Calculated properties

Within PET-MAD-S 1.6 (machine-learned potential), La<sub>2</sub>Pd<sub>3</sub>IrGa<sub>4</sub> [P4mm, tetragonal] is found to have a lowest optical-branch frequency at the BZ center (negative for an imaginary mode) of 32.77 cm^-1.

AgLiTa<sub>2</sub>O<sub>6</sub> [R3, rhombohedral] was studied in DFT (PBE), where its lowest optical-branch frequency at the BZ center (negative for an imaginary mode) equals 68.33 cm^-1, its ε<sub>∞</sub> (isotropic average) equals 5.713, its mean long-wavelength refractive index equals 2.390 and its birefringence (n<sub>e</sub> − n<sub>o</sub>) equals -0.024.

ordered Ge<sub>0.5</sub>Si<sub>0.5</sub>Sb [R3m, rhombohedral] was studied in DFT-LDA, where its lowest optical-branch frequency at the BZ center (negative for an imaginary mode) equals 41.46 cm^-1.

Within PET-OMAD-S+D3(BJ) (machine-learned potential), ordered Cd<sub>0.5</sub>Zn<sub>0.5</sub>Se [R3m, rhombohedral] is found to have a lowest optical-branch frequency at the BZ center (negative for an imaginary mode) of 37.97 cm^-1.

Within DFT-LDA, ordered Si<sub>0.125</sub>Ge<sub>0.875</sub> [P3m1, trigonal] (-1.5% uniaxial deformation along [0001]) is found to have a lowest optical-branch frequency at the BZ center (negative for an imaginary mode) of 48.10 cm^-1.

LiAgCl<sub>2</sub> [P4/mmm, tetragonal] was studied in DFT (PBEsol), where its lowest optical-branch frequency at the BZ center (negative for an imaginary mode) equals -107.6 cm^-1.

TiW [P2<sub>1</sub>/m, monoclinic] (+0.5% (001) biaxial strain) was studied in EAM (force field), where its lowest optical-branch frequency at the BZ center (negative for an imaginary mode) equals 96.77 cm^-1.

Within MACE-MPA-0 (machine-learned potential), ZrTiN<sub>2</sub>O [Cm, monoclinic] is found to have a lowest optical-branch frequency at the BZ center (negative for an imaginary mode) of -145.8 cm^-1.

Within DFT (PBE), zirconium(IV) silicate [I-4m2, tetragonal] (constrained to the ZrTiO<sub>4</sub> lattice) is found to have a lowest optical-branch frequency at the BZ center (negative for an imaginary mode) of -276.0 cm^-1 and an ε<sub>∞</sub> (isotropic average) of 4.252. When unstrained ZrSiO4 (phase not stated) is measured, the electronic permittivity is 3.8 (from refractive index squared).

Within PET-OMat-S (machine-learned potential), NaGdO<sub>2</sub> [I4<sub>1</sub>/amd, tetragonal] (+2% (001) biaxial strain) is found to have a lowest optical-branch frequency at the BZ center (negative for an imaginary mode) of 94.13 cm^-1.

Within r2SCAN meta-GGA, SbAs [R3m] is found to have a lowest optical-branch frequency at the BZ center (negative for an imaginary mode) of 142.0 cm^-1.

ordered Hf<sub>0.375</sub>Zr<sub>0.625</sub>N [P3m1, trigonal] was studied in MACE-MPA-0 (machine-learned potential), where its lowest optical-branch frequency at the BZ center (negative for an imaginary mode) equals 51.18 cm^-1.

SbAlNP [P3m1, trigonal] (constrained to the GaAlNP lattice) was studied in DFT (PBEsol), where its lowest optical-branch frequency at the BZ center (negative for an imaginary mode) equals 49.31 cm^-1.

Within PET-OMAD-S (machine-learned potential), Sn<sub>2</sub>CGe [P-4m2, tetragonal] is found to have a lowest optical-branch frequency at the BZ center (negative for an imaginary mode) of 79.88 cm^-1.

Within MACE-MPA-0 (machine-learned potential), YLuTa<sub>2</sub>O<sub>8</sub> [P2, monoclinic] is found to have a lowest optical-branch frequency at the BZ center (negative for an imaginary mode) of 56.64 cm^-1.

Within r2SCAN meta-GGA, ZrAgZnC<sub>2</sub> [I-4m2, tetragonal] is found to have a lowest optical-branch frequency at the BZ center (negative for an imaginary mode) of 30.82 cm^-1.

Within rev-vdW-DF2, magnesium tin nitride [P3m1, trigonal] is found to have a lowest optical-branch frequency at the BZ center (negative for an imaginary mode) of 126.7 cm^-1.

Co<sub>2</sub>Pd<sub>2</sub>SiGe [P3m1, trigonal] was studied in PET-OMat-S (machine-learned potential) (remark: doubtful: it relaxed to a cell whose proportions differ from the given one's by over 8%), where its lowest optical-branch frequency at the BZ center (negative for an imaginary mode) equals 113.2 cm^-1.

wurtzite CdSe [P63mc] (+0.5% uniaxial strain along [0001]) was studied in DFT (PBE), where its lowest optical-branch frequency at the BZ center (negative for an imaginary mode) equals 34.92 cm^-1.

Na<sub>2</sub>MgSn [P6<sub>3</sub>/mmc, hexagonal] (+2% [0001] uniaxial strain, lateral dimensions fixed) was studied in DFT (PBEsol), where its lowest optical-branch frequency at the BZ center (negative for an imaginary mode) equals 47.61 cm^-1.

Within PET-OMAD-S (machine-learned potential), CuGaC [F-43m, cubic] is found to have a lowest optical-branch frequency at the BZ center (negative for an imaginary mode) of 64.93 cm^-1.

Within MACE-MPA-0 (machine-learned potential), MnNiSe<sub>2</sub> [R-3m, rhombohedral] is found to have a lowest optical-branch frequency at the BZ center (negative for an imaginary mode) of 61.68 cm^-1.

Within SevenNet-0 (machine-learned potential), HfTa2Nb4N7 [C2/m] is found to have a lowest optical-branch frequency at the BZ center (negative for an imaginary mode) of 71.37 cm^-1.

hcp elemental ruthenium [P6<sub>3</sub>/mmc, hexagonal] (-0.75% (10-10) biaxial strain) was studied in DFT (PBEsol), where its lowest optical-branch frequency at the BZ center (negative for an imaginary mode) equals 210.4 cm^-1.